Computed values

According to r²SCAN, He interstitial migration in Rh (rhodium) (Fm3̄m) (at the highest-energy saddle point for 3D diffusion, He coordinated by 4 Rh) has a d_min(He-Rh) of 1.87 Å, a distance between the He atom and the closest Rh site of the perfect lattice of 1.65 Å and a jump length of He of 1.06 Å.